Q: What does CCSD(T)//ωB97X-D3(BJ) give for the gas-phase dissociation FeOCl2 → FeCl2 + O (remark: not checked against measurements; some of this molecule's thresholds have a large triples correction)?
A: The bond cleavage energy at 0 K is 2.42 eV.

Task: estimate the B2GP-PLYP-D3(BJ)//ωB97X-D3(BJ) result for the gas-phase dissociation PH2Me → PH2 + CH3 (remark: not checked against measurements).
Answer: bond cleavage energy at 0 K 2.92 eV

Q: What does CCSD(T)//ωB97X-D3(BJ) give for the gas-phase dissociation SiH2(vinyl) → SiH(vinyl) + H (remark: not checked against measurements)?
A: The bond cleavage energy at 0 K is 2.80 eV.

Q: What does PBE0-D3(BJ)//ωB97X-D3(BJ) give for the gas-phase dissociation SnH3(SiH3) → SnH2(SiH3) + H (remark: not checked against measurements)?
A: The bond cleavage energy at 0 K is 3.02 eV.

Task: estimate the CCSD(T)//ωB97X-D3(BJ) result for the dissociation of CF3CHF into CF3CF and H in the gas phase (parent molecule: 1,2,2,2-tetrafluoroethyl radical) (remark: not checked against measurements).
Answer: bond cleavage energy at 0 K 4.06 eV

Task: estimate the B2GP-PLYP-D3(BJ)//ωB97X-D3(BJ) result for the gas-phase dissociation SnMe3(SiMe3) → SnMe2(SiMe3) + CH3 (remark: not checked against measurements).
Answer: bond cleavage energy at 0 K 2.81 eV

Q: What does r2SCAN-D4//ωB97X-D3(BJ) give for the gas-phase dissociation NbMe → Nb + CH3 (remark: not checked against measurements)?
A: The bond cleavage energy at 0 K is 2.37 eV.

Q: What does r2SCAN-D4//ωB97X-D3(BJ) give for the dissociation of GeCl2(OH) into GeCl(OH) and Cl in the gas phase (remark: not checked against measurements)?
A: The bond cleavage energy at 0 K is 2.03 eV.

Q: What does ωB97M-V//ωB97X-D3(BJ) give for the gas-phase dissociation AlH2(NEt2) → AlH(NEt2) + H (remark: not checked against measurements)?
A: The bond cleavage energy at 0 K is 3.73 eV.

Q: What does CCSD(T)//ωB97X-D3(BJ) give for the gas-phase dissociation dmap → CH2NMe2 + MeCHO (parent molecule: 1-dimethylamino-2-propoxyl radical) (remark: not checked against measurements)?
A: The bond cleavage energy at 0 K is -0.04 eV.

Task: estimate the B2GP-PLYP-D3(BJ)//ωB97X-D3(BJ) result for the gas-phase dissociation SiCpH → SiH + Cp (remark: not checked against measurements).
Answer: bond cleavage energy at 0 K 3.13 eV

Task: estimate the ωB97M-V//ωB97X-D3(BJ) result for cleavage of the IrCl2–OH bond in gas-phase IrCl2(OH) (remark: not checked against measurements; a ground state's spin is unsure).
Answer: bond cleavage energy at 0 K 2.47 eV

Q: What does r2SCAN-D4//ωB97X-D3(BJ) give for the gas-phase dissociation AlH2(SH) → AlH(SH) + H (remark: not checked against measurements)?
A: The bond cleavage energy at 0 K is 3.38 eV.

Q: What does B2GP-PLYP-D3(BJ)//ωB97X-D3(BJ) give for the gas-phase dissociation HfCp2Cl2 → HfCp2Cl + Cl (remark: not checked against measurements)?
A: The bond cleavage energy at 0 K is 4.72 eV.

Q: What does B2GP-PLYP-D3(BJ)//ωB97X-D3(BJ) give for the gas-phase dissociation PO2F → PO2 + F (remark: not checked against measurements)?
A: The bond cleavage energy at 0 K is 5.04 eV.

Task: estimate the ωB97M-V//ωB97X-D3(BJ) result for the gas-phase dissociation Mo(EtCp)(CO)(NO) → Mo(EtCp)(NO) + CO (remark: not checked against measurements; the double hybrid and the other functionals disagree; a ground state's spin is unsure).
Answer: bond cleavage energy at 0 K 1.92 eV